A defect pair of a B substitutional on Al and a Hf substitutional on Al in 2H-AlN (charge 0, spin 1/2, about C1 symmetry, nucleus: Al with 4 N at 1.85 to 1.90 Å, 3.26 Å from the atom with the most spin) was studied in r²SCAN on HSE06 geometries (remark: the isotropic part lacks core polarization), where its isotropic ²⁷Al HFCC equals 49.9 MHz and its ²⁷Al anisotropic hyperfine constant b (A∥ = a + 2b) equals 2.39 MHz.

Randomly distributed Sb_Rh substitutional defects in Rh in Fm-3m (2.9 per 100 lattice sites) was studied in r²SCAN on PBEsol geometries, where its density of states at the Fermi level equals 1.2 states/(eV atom).

the reaction Al(acac)(CH3)2* → Al(CH3)2* + acac* on Al/Cu-terminated η2-CuAl(001) (axes b < c < a) (acac: acetylacetonate) was studied in harmonic transition-state theory on rev-vdW-DF2 (remark: this method missed its lab check on barriers; only an estimate, as no saddle converged), where its base-10 logarithm of the forward reaction rate constant in s⁻¹ at 200 °C equals 0.2, its base-10 logarithm of the forward reaction rate constant in s⁻¹ at 300 °C equals 2.7, its base-10 logarithm of the forward reaction rate constant in s⁻¹ at 400 °C equals 4.5, its log10 of the reverse reaction rate per site in s⁻¹ at unit coverages and 300 °C equals 8.6 and its log10 γ at 300 °C, γ = reaction probability per gas-surface collision equals 0.0.

Within r²SCAN+rVV10 on rev-vdW-DF2 geometries, an ordered monolayer of the alcohol C18H38O (R-OH → RO* + H*, R = octadecyl, H* on a surface anion) on bare wurtzite ZnO(10-10) (2.98 molecules per nm², 1 per cell) (remark: this kind of calculation missed its lab check; such changes were mostly too negative) is found to have a ΔΦ (vacuum level shift, no band bending) of -0.72 eV.

Within LC-ωPBE-D3(BJ)/SMD//B3LYP-D4, oxidation of Si(SiH<sub>3</sub>)<sub>2</sub>F-H at its Si-H bond by H<sub>2</sub>O<sub>2</sub> with F⁻ ions in aqueous solution (cluster model of Si) (3 further explicit waters, etchant at 1 mol/L, its parts already together, multistep oxidation) (remark: this method missed its lab check; the change with temperature is unreliable) is found to have a log10 of the per-bond transition state theory rate in s⁻¹ at 80 °C with 1 M preformed etchant complex of -3.1.

Within RPBE//rev-vdW-DF2, the reaction AlH(CH3)2* → AlH(CH3)* + CH3* on Al-terminated RuAl(100) precovered with 6.5 CH3 per nm² (1.07 nm² cell) (remark: the layer rearranges into a higher form than its reference, and a lower one may exist) is found to have an E<sub>TS</sub> − E(separately adsorbed products) of 0.63 eV, a transition-state energy relative to the gas-phase reactant of 1.36 eV and an E<sub>TS</sub>(covered) − E<sub>TS</sub>(clean), both relative to the gas phase of 1.95 eV.

interstitial C at the (114)[1-10] symmetric tilt grain boundary in C11b WSi<sub>2</sub> (one solute atom per 0.82 nm²) was studied in RPBE (remark: not checked against measurements), where its free-surface minus interface segregation energy per solute atom (Rice-Wang, negative = embrittling), with the solute at its as-cleaved surface site equals -1.49 eV.

Within ωB97X-D3(BJ), the gas-phase reaction HfCpCl3 + Si(NH2)(OSiH3)3 → Hf(NHSi(OSiH3)3)CpCl2 + HCl (second reactant: a molecular model of an amino group on oxide; surface modeled: silicon oxynitride) (remark: the new group bends back onto the metal, which a surface may not allow) is found to have an entropy of reaction at 298 K and 1 bar of -88.0 J/(mol K) and a reaction zero-point energy change ΔE<sub>ZPE</sub> of -7.1 kJ mol⁻¹.

Within rev-vdW-DF2, an ordered monolayer of the phosphonic acid C6H7O3P (R-PO(OH)2 → RPO3H* + ½ H2, R = phenyl) on bare Re(0001) substrate (4.36 molecules per nm², 2 per cell) (remark: this kind of calculation missed its lab check; such changes were mostly too negative) is found to have a work-function modification Δϕ due to the coating of -2.70 eV.

Within TASK on r²SCAN geometries, AlP (F-43m) with Si on 3.12% of the Al sites (7.6×10²⁰ cm⁻³) (periodic array of neutral dopants, at the undoped r2SCAN lattice, no spin-orbit coupling) (remark: not checked against measurements) is found to have a relative band velocity at E<sub>F</sub> (doped/undoped, with the dopant-array band-folding correction) of 0.95, a Bloch spectral weight of the unfolded band at the Fermi level E<sub>F</sub> of 91 %, a Si contribution to the band at the Fermi level of 6.8 % and a Fermi-surface band character from the original atom on the dopant site, before substitution of 1.5 %.

Within DFT-HSE06, interstitial oxygen near the interface between amorphous Al<sub>2</sub>O<sub>3</sub> and the underlying amorphous SiO<sub>2</sub> (0.1 Å into the amorphous SiO2 from interface 2, bonded to 1 Al + 1 O at charge +1, bonded to 3 Al at charge -2) (remark: one site in one model; this method missed its lab check) is found to have a thermodynamic transition level ε(0/-2) relative to the valence band maximum of amorphous Al<sub>2</sub>O<sub>3</sub> of 1.58 eV, a trap depth below the conduction band of amorphous Al<sub>2</sub>O<sub>3</sub>, 0/-2 transition of 3.85 eV, a thermodynamic transition level ε(0/-2) relative to the valence band maximum of amorphous SiO<sub>2</sub> of 2.07 eV and a trap depth below the conduction band of amorphous SiO<sub>2</sub>, 0/-2 transition of 5.41 eV.

Within r²SCAN on HSE06 geometries, a defect pair of a C substitutional on O and a Mg substitutional on Hf in ordered Hf<sub>0.5</sub>Zr<sub>0.5</sub>O<sub>2</sub> in Pc (polar orthorhombic phase, Hf and Zr in alternate (001) planes, charge -1, spin 1/2, on the O site with 2 Hf and 1 Zr at a mean 2.11 Å, about C1 symmetry, nucleus: Zr with 7 O at 2.02 to 2.28 Å and 1 C at 2.54 Å, 2.54 Å from the atom with the most spin) (remark: the isotropic part lacks core polarization; in a test radical the isotropic part was over 25% off the all-electron value) is found to have an axial hyperfine parameter b of ⁹¹Zr (defined by A∥ = a + 2b) of -1.19 MHz.

Within DFT-PBEsol, the band of the wag of NH2 bonded to Hf and Si (mixed with the twist of NH2 bonded to Hf and Si; the highest in wavenumber of 3 such; one mode per cell) at the reacting site after the step N-H* + HfCl4 → N-HfCl3* + HCl on β-Si<sub>3</sub>N<sub>4</sub>(0001) with NH<sub>2</sub> and NH coverages of 6.0 and 6.0 nm⁻² (1.5 nm² cell) (remark: not checked against measurements; the product may have lower forms; rough, from few k-points) is found to have a per-cell infrared absorption intensity summed over x and y in the surface plane of 68 km/mol.

An In atom (bonded to 6 O; 2.56 Å from the defect) at interstitial H (charge +1; as a hydroxyl; nearest metals Zn at 2.3 Å, In at 2.6 Å, In at 2.7 Å, In at 2.8 Å and In at 3.0 Å) in non-crystalline In-Zn oxide of metal composition In:Zn = 2:1 was studied in HSE06 on r²SCAN geometries (remark: such values missed their lab check, which had only other elements; a learned potential made the glass; the sign means little, as η is near 1), where its ¹¹⁵In quadrupolar coupling constant C_Q equals -225 MHz.

hydrogenation of the surface acac ligand to Hacac* by CH<sub>3</sub>CH<sub>2</sub>OH*, leaving CH<sub>3</sub>CH<sub>2</sub>O*, on Cu(111) (Hacac: acetylacetone (enol), acac: acetylacetonate) was studied in harmonic transition-state theory on RPBE//rev-vdW-DF2, where its log10 of the reverse reaction rate per site in s⁻¹ at unit coverages and 300 °C equals 9.1.

the reaction H2O* → OH* + H* on Ru(0001) precovered with 1.3 hfac per nm² (1.59 nm² cell, hfac: hexafluoroacetylacetonate) was studied in optB88-vdW//rev-vdW-DF2 (remark: the same calculation in rev-vdW-DF2 missed its lab check on clean surfaces' barriers; the barrier may be too high, as the path starts above the reactants' lowest state), where its forward barrier E<sub>a</sub>,fwd, referenced to the adsorbed reactant equals 1.39 eV and its E<sub>TS</sub> − E(separately adsorbed products) equals 1.42 eV.

Within RPBE//rev-vdW-DF2, H<sub>2</sub>O on Cl-precovered Mo(110) (5.3 Cl/nm²) (1.12 nm² cell) (remark: the same calculation in rev-vdW-DF2 missed its lab check on clean surfaces) is found to have an adsorbate binding energy (negative = attractive) of -0.09 eV and a change in E<sub>ads</sub> with respect to the pristine surface (positive = less strongly bound) of 0.20 eV.

Within rev-vdW-DF2, CH<sub>3</sub>CH(CH<sub>3</sub>)NCHCH<sub>3</sub>(ads) on the mixed Ni–Si termination of NiSi(010) (unit cell edges b < a < c) is found to have a smallest bond length between C of the adsorbate and Si of the surface of 1.95 Å, a smallest bond length between N of the adsorbate and Si of the surface of 1.79 Å, a smallest bond length between N of the adsorbate and Ni of the surface of 2.28 Å, a C–C bond length in the adsorbate of 1.53 Å and a d<sub>max</sub>(C-N) within the adsorbate of 1.51 Å.

Within r²SCAN+rVV10, a free-standing rutile (P42/mnm) TiO<sub>2</sub>(100) slab with 6 cation layers (2×2 cell, with 5 HF taken up on each face per 54 Å² cell) (remark: not checked against measurements) is found to have a mean d(M–O_3c) at the surface of 1.96 Å, an average Bader charge of surface O_3c of -1.17 e, a mean d(M–H<sub>2</sub>O) for surface H<sub>2</sub>O bonded to 1 cation of 2.13 Å, an avg. H<sub>2</sub>O Bader charge (at the surface, bound to 1 cation) of 0.07 e and an average net Bader charge of surface OH<sub>3</sub> not coordinated to any cation of 0.81 e.

The reaction O-H* + TiCp(NMe2)3 → O-Ti(C5H5)(NMe2)2* + HNMe2 (first ligand exchange) on α-cristobalite SiO2(101) with 4.9 single silanols per nm² (1.63 nm² cell) was studied in r²SCAN+rVV10 (remark: this method missed its lab check on barriers; a barrierless path may exist; a higher saddle may lie on the way; the saddle covers only a later part of the step), where its forward barrier relative to the initial state of the path equals 0.25 eV and its transition-state energy relative to the separated reactants equals -1.07 eV.

Within optB88-vdW//rev-vdW-DF2, SiH<sub>3</sub>Cl on δ-Ni<sub>2</sub>Si(100) in the b < a < c setting, Ni-terminated, precovered with PF<sub>3</sub> (2.9 nm⁻²) (1.05 nm² cell) (remark: the same calculation in rev-vdW-DF2 missed its lab check on clean surfaces; an adsorbed state may be short-lived; it may split as it lands) is found to have an adsorbate binding energy (negative = attractive) of -1.57 eV and a change in E<sub>ads</sub> with respect to the pristine surface (positive = less strongly bound) of 0.13 eV.

a self-supporting (110) sphalerite-type GaN film (F-43m) containing 10 cation layers (indexed on a 4.5 × 4.5 × 4.5 Å cell, 2×2 cell, with 6 H2O taken up on each face per 57 Å² cell) was studied in LDA on r²SCAN+rVV10 geometries (remark: not checked against measurements; some molecules are loosely bound and turn easily; sensitive to the arrangement of H), where its absolute value of the vacuum-level discontinuity across the film equals 0.01 eV.

hydrolytic Si–O bond scission of Si(OH)<sub>3</sub>-OH by H<sub>3</sub>O⁺ in aqueous acid (4 further explicit waters, etchant at 1 mol/L, associative path) was studied in DLPNO-CCSD(T)/CBS//B3LYP-D4 plus ωB97M-V/SMD solvation (remark: this method missed its lab check; in ωB97M-V/SMD it lies below a neighboring minimum, so is no barrier from that side; probably too high, as the hydronium must stay beside the bond), where its activation free energy ΔG‡ from the isolated reactants to TS1 at 25 °C (H transfer with formation of the Si-O bond) equals 65.9 kJ mol⁻¹.

Within DFT-r2SCAN, an O atom (bonded to 2 In and 1 Zn; 1.66 Å from the defect) at interstitial H (charge +1; as a hydroxyl; nearest metals Zn at 2.3 Å, Zn at 2.4 Å, Zn at 2.8 Å, Zn at 2.9 Å and In at 2.9 Å) in a-InGaZnO (In:Ga:Zn = 1:3:6) (remark: such values missed their lab check; a learned potential made the glass) is found to have a nuclear quadrupole coupling constant C_Q of ¹⁷O of 2.94 MHz and an electric field gradient asymmetry parameter of 0.12.

C diffusion away from the bulk at the Al-terminated Al<sub>3</sub>Ti(110) surface (1.4 C atoms/nm², from its most stable site 2.15 to 5 Å deep to that up to 2.15 Å deep) was studied in BEEF-vdW + harmonic transition-state theory on rescaled rev-vdW-DF2 geometries and vibrations (remark: not checked against measurements; a whole plane shifted sideways, so it may depend on the slab's size), where its base-10 logarithm of the rate constant in s⁻¹ at 200 °C equals -5.9, its base-10 logarithm of the rate constant in s⁻¹ at 300 °C equals -2.5 and its base-10 logarithm of the rate constant in s⁻¹ at 400 °C equals -0.2.

Within HSE06 on r²SCAN+rVV10 geometries, parallel AbC BcA-stacked bilayer ZnCl<sub>2</sub> (CdI<sub>2</sub>-type) (sites lettered from the bottom, anions in capitals) (remark: not checked against measurements) is found to have a computed band-gap energy of 6.03 eV.

An O atom (bonded to 4 Zn; 3.62 Å from the defect) at an O vacancy (charge 0; the missing O was bonded to 1 In, 1 Ga and 2 Zn; nearest metals Ga at 1.6 Å, In at 1.6 Å, Zn at 2.7 Å, Zn at 2.9 Å and Ga at 3.1 Å) in a-InGaZnO (In:Ga:Zn = 1:1:2) was studied in HSE06 on r²SCAN geometries (remark: such values missed their lab check; a learned potential made the glass), where its nuclear quadrupole coupling constant C_Q of ¹⁷O equals 3.24 MHz.

Within LAK on r²SCAN geometries, an O atom (bonded to 2 Ga and 1 Zn; 3.28 Å from the defect) (the lower in coupling of 2 such) at an O vacancy (charge +2; the missing O was bonded to 2 Ga and 1 Zn; nearest metals Ga at 2.0 Å, Ga at 2.4 Å, Zn at 2.7 Å, Ga at 3.5 Å and Ga at 3.7 Å) in amorphous Ga-Zn oxide (Ga:Zn = 1:1) (remark: such values missed their lab check; a learned potential made the glass) is found to have a nuclear quadrupole coupling constant C_Q of ¹⁷O of 4.07 MHz.

The reaction As-As + HF → As-F + H-As of one molecule with one As-As bond in amorphous-phase As<sub>2</sub>Se<sub>3</sub> (at one 2.55 Å bond picked for a low transition state, with the attacked As bonded to 2 Se and 1 As, and the leaving As to 2 Se and 1 As at angles of 101° and 103° to the bond) was studied in PBE0-D3(BJ) on r²SCAN+rVV10 geometries (remark: the same calculation in r2SCAN+rVV10 missed its lab check on reaction energies; a learned potential made the glass), where its energy of reaction from the separated gas molecule and glass, negative when energetically favored equals 0.12 eV.

Within DFT-r2SCAN, layered hexagonal GaN alloyed with Li and Zr (12.5% and 25% of the cation sublattice, respectively), flat layers imposed (stress-free, one quasi-random Ga30Zr12Li6N48 cell) (remark: not checked against measurements) is found to have a ΔE relative to wurtzite of 154.3 meV per formula unit.

Within DD-r²SCAN, a defect pair of a Si substitutional on Ga and an In vacancy in ZnGaInO<sub>4</sub> in P2/m (with its cations ordered, on the In site with 6 O neighbours at a mean 2.19 Å, net spin 2 μB at charge +2 and 1 μB at charge +1) (remark: the same atoms are lower as another defect; such values missed their lab check) is found to have a vertical emission energy for radiative capture of an electron by the defect in charge state +2 of 1.59 eV, a vertical photoionisation energy for electron release from charge state +1 of 4.07 eV and a vertical optical transition energy for hole ionization at q = +2 of 2.49 eV.

Within r²SCAN+rVV10 on rescaled rev-vdW-DF2 geometries, Al in place of one Ta atom 3.3 Å below the N-terminated ε-TaN(10-11) surface (remark: the same calculation in rev-vdW-DF2 missed its lab check on pure metals) is found to have a reaction energy ΔE for host + Al(s) → Al-substituted host + Ta(s) of 1.78 eV.